{"compound": "Cu₃NbO₄", "space_group": "No. 121", "method": "HSE06 with spin-orbit coupling", "spin splitting at the bottom of the conduction band with the HSE06 hybrid functional [meV]": 0.000, "HSE06+SOC band gap [eV]": 1.35, "VBM spin splitting (HSE06) [meV]": 17, "linear spin-splitting coefficient at the conduction band minimum (HSE06) [eV Å]": 0.00, "HSE06 lowest direct band gap minus fundamental band gap, both including spin–orbit coupling [eV]": 0.06, "valence-band-edge valley splitting calculated with HSE06 [meV]": 16.6}